Calculated properties

Within DFT-PBEsol, SnGe (space group F-43m) is found to have a density of states within about 0.4 eV of the Fermi level of 0.064 states/eV per atom. A (110)-oriented film of RuNiAl$_{2}$ (~10 Å thick) was studied in DFT-PBE, where its work function equals 4.80 eV. Within DFT (LDA), a neutral Ge interstitial (Ge$_\text{i}$) in beta-Ge$_{3}$N$_{4}$ (space group P6$_{3}$/m) (28 atoms/cell) is found to have a net spin moment of the cell of 0.000 μB and a largest spin moment on one atom of 0.000 μB. a (110)-oriented Mo$_{5}$As$_{4}$ surface (space group I4/m) (6.8 Å thin film) was studied in DFT-PBE, where its work function equals 4.19 eV. Within vdW-DF-cx, the (11-20) surface of CdHgSSe (space group P3m1) (4.3 Å film) (remark: doubtful: it includes the strain energy of another functional's geometry) is found to have a surface energy of 0.35 J/m². TiGe$_{3}$O$_{8}$ (space group Immm) was studied in DFT-PBE (remark: doubtful: the cell and its end members may not have kept one structure), where its energy of mixing from GeO2 and TiO2 in the P42/mnm structure equals 22.38 meV/atom. Within DFT (LDA), a (101)-oriented L10 NiCu surface (12.0 Å thin film) (remark: doubtful) is found to have a density of states within about 0.2 eV of the Fermi level of 1.213 states/eV per atom. Within DFT-r2SCAN, a (110)-oriented zinc-blende GaN surface (8.0 Å thin film) is found to have a mean distance to the nearest neighbour of 1.899 Å, a distance between the film's outermost nuclei of 6.407 Å and a shortest distance between two atoms of 1.840 Å. Within DFT-PBEsol, SnGe$_{3}$ (space group I$\bar{4}$2d) is found to have a density of states within about 0.4 eV of the Fermi level of 0.434 states/eV per atom. Within DFT-r2SCAN, a neutral missing C atom (v$_\text{C}$) (next to 4 Ta and 2 W) in TaWC$_{2}$ (space group Pmm2) (32 atoms/cell) is found to have a mean outward shift of the defect site's first shell of neighbours of 0.041 Å and a largest shift of a host atom of 0.043 Å. PdNiSi (space group P$\bar{6}$2m) was studied in r2SCAN+rVV10 (remark: doubtful: it includes the strain energy of another functional's geometry), where its formation energy equals -0.63 eV per atom. A freestanding sheet of Sc₂SeTeS was studied in LAK (remark: doubtful), where its ionization potential equals 5.94 eV. The (110) surface of zinc-blende GaBi (space group F-43m) (9.0 Å film) was studied in DFT-r2SCAN (remark: doubtful: it includes the strain energy of another functional's geometry), where its surface energy equals 0.40 J/m². Within PBE+D3(BJ), MgAu2SiS4 (space group Pmn21) is found to have a calculated band gap of 1.69 eV. A neutral P-on-As antisite in Ga2Al2P3As (space group Amm2) (32-atom cell) was studied in DFT-PBEsol, where its mean outward shift of the defect site's first shell of neighbours equals -0.062 Å and its largest shift of a host atom equals 0.067 Å. The (0001) surface of Mn3Sn (space group P63/mmc) (8.5 Å film) was studied in CHGNet 0.3.0 (machine-learned potential), where its surface energy equals 1.10 J/m². Si$_{2}$GeN$_{4}$ (space group P1) was studied in DFT (LDA), where its volume equals 10.9 Å³ per atom. Within DFT-PBEsol, a (10$\bar{1}$0)-oriented w-AlN surface (8.1 Å thin film) is found to have an electron affinity of 3.12 eV. Experiment gives AlN (P63mc) an electron affinity of 1.9 eV. Within r2SCAN+rVV10, a neutral K vacancy in K2SbNbO6 (space group Pmm2) (40-atom cell) (remark: doubtful: the moment doesn't fit the electron count, so bands are partly filled on this k-mesh) is found to have a net spin moment of the cell of 0.701 μB and a largest spin moment on one atom of 0.051 μB. A vanadium-on-Ti substitution in TiSnS$_{3}$Se (space group P3m1) (substitution level 1/4) was studied in DFT-PBE (remark: doubtful: it includes the strain energy of another functional's geometry), where its substitution energy equals 1.62 eV. Within DFT-PBEsol, Rb$_{2}$PdAgF$_{6}$ (space group I4/mmm) is found to have a volume of 16.2 Å³ per atom. Within PET-OMAD-S (machine-learned potential), B2 TaMo is found to have a volume of 16.3 Å³ per atom. Pt3NiSi4 (space group Cmc21) was studied in DFT-r2SCAN, where its density of states within about 0.4 eV of the Fermi level equals 0.240 states/eV per atom. a (10$\bar{1}$0)-oriented AgHF$_{2}$ surface (space group R$\bar{3}$m) (6.7 Å thin film) was studied in DFT-r2SCAN, where its electron affinity equals 5.49 eV.